## CdPbF6 (space group R-3), constrained to the MgPbF6 lattice
QSGW results
calculated lowest direct bandgap: 7.384 eV